We ran DFT (r2SCAN) on Mn2RhTi (space group P4mm) and found that its E_form is -0.4 eV per atom.
We ran DFT (r2SCAN) on Cs2MgGe4 (space group Imm2) and found that its V/N is 41 A^3/atom.
When brookite (titanium dioxide) is calculated with hybrid DFT (HSE06), the theoretical band-gap energy is 3.9 eV. In the lab, it shows a band gap of 3.2 eV (brookite, direct).
When the (010) surface of Ni13Pt2 (space group P-1) is calculated with DFT (r2SCAN), the work function Φ is 4.5 eV.
We ran DFT (r2SCAN) on AlFe2Li (space group I4/mmm) (remark: the magnetic order is undecided) and found that its total magnetic moment per atom is 0.0 μB/atom.
When MnN2Sc (space group P21/c) is calculated with DFT (r2SCAN), the E_form is -1.4 eV per atom.
We ran r2SCAN+rVV10 on Bi2Cu2O5 (space group Iba2) and found that its total magnetic moment per atom is 0.0 μB/atom.
When FeLa2Te4 (space group P21) is calculated with r2SCAN+rVV10, the volumetric mass density is 6.16 g/cc, the energy relative to the most stable decomposition products is 152 meV/atom and the cohesive energy is 4.60 eV per atom.
We ran DFT (r2SCAN) on PrCo2As2 (space group I4/mmm) (remark: 4f moments left out; the magnetic order is undecided) and found that its max. atomic moment is 0.99 μ_B, its magnetisation μ_0M is 0.27 T, its abs((N_↑ − N_↓)/(N_↑ + N_↓)) at E_F is 5 % and its energy of the lowest non-ferromagnetic order relative to the ferromagnetic state is 0.0 meV per magnetic atom.
We ran DFT (r2SCAN) on AlCaO2 (space group P1) and found that its E_form is -3.0 eV per atom.
We ran r2SCAN+rVV10 on AsLiSr (space group Pnma) and found that its volumetric mass density is 4.10 g/cc, its energy relative to the most stable decomposition products is -68 meV/atom and its cohesive energy is 3.43 eV per atom.
We ran DFT (r2SCAN) on AlAs4CuGeSn (space group I-4) and found that its volumetric mass density is 5.14 g/cc and its energy relative to the most stable decomposition products is 15 meV/atom.